Simulation summary

Crystal & Symmetry & Case & Method & Remark & Result \\
\hline
lead zirconium titanium oxide (Pb2ZrTiO6) & R3m, rhombohedral & interstitial tungsten atom, optimal growth conditions for forming the defect & r²SCAN with HSE06 band edges & further charges may be stable & formation energy in the +6 charge state with the Fermi level at the valence band maximum -7.51 eV; formation energy in the +5 charge state with the Fermi level at the valence band maximum -5.05 eV; formation energy in the +4 charge state with the Fermi level at the valence band maximum -2.97 eV; formation energy in the +3 charge state with the Fermi level at the valence band maximum -0.49 eV; formation energy in the +2 charge state with the Fermi level at the valence band maximum 2.25 eV; formation energy in the +1 charge state with the Fermi level at the valence band maximum 5.15 eV \\
cubic FeS2 & - & valence-band holes & HSE06 + spin-orbit coupling & - & thermoelectric power (TEP) at room temperature with doping of 1e+18 per cubic centimetre 783 μV K⁻¹; thermoelectric power (TEP) at room temperature with doping of 1e+19 per cubic centimetre 585 μV K⁻¹; thermoelectric power (TEP) at room temperature with doping of 1e+20 per cubic centimetre 392 μV K⁻¹; thermoelectric power (TEP) at room temperature with doping of 1e+21 per cubic centimetre 227 μV K⁻¹ \\
AsAuTe4 & C2/m, monoclinic & - & r²SCAN+rVV10 & - & stiffness coefficient c46 -1.0 GPa \\
GeHf3O8 & I-42m, tetragonal & aluminum at the hafnium position, Wyckoff position 4d (0, 0.5, 0.25), growth conditions most favorable for the defect & r²SCAN with HSE06 band edges & - & formation energy in the 0 charge state with the Fermi level at the valence band maximum 2.08 eV; formation energy in the -1 charge state with the Fermi level at the valence band maximum 2.97 eV \\
10H-CSi & P3m1, trigonal & n-type conduction & r²SCAN + spin-orbit coupling & - & thermoelectric power (TEP) at room temperature with doping of 1e+18 per cubic centimetre -507 μV K⁻¹; thermoelectric power (TEP) at room temperature with doping of 1e+19 per cubic centimetre -311 μV K⁻¹; thermoelectric power (TEP) at room temperature with doping of 1e+20 per cubic centimetre -130 μV K⁻¹; thermoelectric power (TEP) at room temperature with doping of 1e+21 per cubic centimetre -27 μV K⁻¹ \\
ClMg2O4P & Pna21, orthorhombic & - & DFT (r2SCAN) & - & calculated band gap of the nonpolar reference structure 5.55 eV \\
mercury gold fluoride (HgAu2F8) & P4/mcc, tetragonal & Mössbauer signal from 197Au nuclei & DFT (r2SCAN) & - & electric quadrupole splitting at the gold nucleus -2.36 mm/s; V_zz(Au) -22.2 ×10²¹ V/m²; Au quadrupolar asymmetry parameter η_Q 0.14 \\
manganese ruthenium rhodium silicide (MnRuRhSi) & F-43m, cubic & - & r²SCAN + spin-orbit coupling & - & m_orb(Mn) for M ∥ [1 −1 1] 0.023 μB; m_orb(Rh) for M ∥ [1 −1 1] 0.008 μB; m_orb(Mn) for M ∥ [110] 0.024 μB; m_orb(Rh) for M ∥ [110] 0.009 μB \\
C14H14MnN2O5S2 & C2/c, monoclinic & - & r²SCAN + spin-orbit coupling & - & anisotropy constant K 0.0020 MJ/m³; magnetic anisotropy ΔE 0.0048 meV per magnetic atom \\
Gd2Si2O7 & C2/m & - & r²SCAN + spin-orbit coupling & - & Gd orbital moment for magnetization along [−0.09 0 1] 0.016 μB; Gd orbital moment for magnetization along the b axis 0.015 μB \\
AuLaSTe & Pbcm, orthorhombic & - & r²SCAN+rVV10 & - & V_zz(Au) 31.8 ×10²¹ V/m²; Au quadrupolar asymmetry parameter η_Q 0.32 \\
francium copper fluoride (Fr2CuF8) & I4/mmm, tetragonal & - & DFT (r2SCAN) & - & separation of the two highest valence bands in the VBM spin channel 0.49 eV \\